Calculated properties

C1 Ge7 Si8 (Cm, No. 8) was studied in r2SCAN meta-GGA, where its density of states within about 0.4 eV of the Fermi level equals 0.053 states/eV per atom.
A barium substitutional on strontium (site 1 of 3) in Au3 Sr7 (P6_3mc, No. 186) (x_Ba = 3.57%) was studied in rev-vdW-DF2, where its density of states within about 0.4 eV of the Fermi level equals 0.746 states/eV per atom.
Hf1 N2 Sc1 (R-3m, No. 166) was studied in AM05, where its density of states within about 0.4 eV of the Fermi level equals 0.214 states/eV per atom.
Within DFT (PBEsol), a potassium substitutional on strontium (next to 6 Ba and 8 Sr) in Ba3 Sr4 (I4/mmm, No. 139) (1 out of 20) is found to have a density of states within about 0.4 eV of the Fermi level of 1.377 states/eV per atom.
Within r2SCAN meta-GGA, a neutral P-on-Cu antisite (site 2 of 2) in Y2Cu2P3 (P-1) (28-atom cell) (remark: doubtful: the average over energy may be far from the value at the Fermi level itself, and can even change the other way) is found to have a density of states within about 0.4 eV of the Fermi level of 0.197 states/eV per atom.
Within HSE06 hybrid DFT, a neutral missing molybdenum atom (next to 6 Al and 8 Mo) in Al3 Mo4 (I4/mmm, No. 139) (simulation box of 35 atoms) is found to have a density of states within about 0.4 eV of the Fermi level of 0.433 states/eV per atom.
Within rVV10, a tin substitutional on magnesium in In1 Mg4 Pd3 (P4/mmm, No. 123) (1 out of 16) is found to have a density of states within about 0.4 eV of the Fermi level of 0.339 states/eV per atom.
A sodium substitutional on scandium in AlB2-type scandium diboride (P6/mmm, No. 191) (1 out of 8) was studied in r2SCAN meta-GGA, where its density of states within about 0.4 eV of the Fermi level equals 0.223 states/eV per atom.
CuAl2-type iron digermanide was studied in r2SCAN+rVV10, where its density of states within about 0.4 eV of the Fermi level equals 0.403 states/eV per atom, its spin polarisation near the Fermi level equals -5.56 % and its largest spin moment on one atom equals 1.844 μB. Experimentally, it has an ordered moment of 1 μB (for Fe, 4.2 K, approximate).
Within DFT-LDA, a germanium substitutional on indium in In1 Pd3 (Pm-3m, No. 221) (1 out of 8) is found to have a density of states within about 0.4 eV of the Fermi level of 0.758 states/eV per atom.
Within r2SCAN+D3(BJ), Hf4 Pt1 Se6 Te4 (P3m1, No. 156) is found to have a density of states within about 0.4 eV of the Fermi level of 0.154 states/eV per atom.
Within r2SCAN+rVV10, Bi1 Ga1 Ge2 Te5 (R3m, No. 160) is found to have a density of states within about 0.4 eV of the Fermi level of 0.310 states/eV per atom.
A neutral missing scandium atom (12-fold site) in C1 Sc4 Se3 (Cmmm, No. 65) (simulation box of 32 atoms) was studied in DFT (PBEsol), where its density of states within about 0.4 eV of the Fermi level equals 0.321 states/eV per atom.
Within HSE06 hybrid DFT, a neutral missing boron atom (site 1 of 2) in B4 La3 (Immm, No. 71) (simulation box of 35 atoms) is found to have a density of states within about 0.4 eV of the Fermi level of 0.528 states/eV per atom.
VGa2 (Fddd) was studied in WC, where its density of states within about 0.4 eV of the Fermi level equals 0.756 states/eV per atom.
Within r2SCAN meta-GGA, a neutral Zn vacancy (site 1 of 2) in CaZnGe (P-6m2) (36-atom cell) (remark: doubtful: the average over energy may be far from the value at the Fermi level itself, and can even change the other way) is found to have a density of states within about 0.4 eV of the Fermi level of 0.276 states/eV per atom.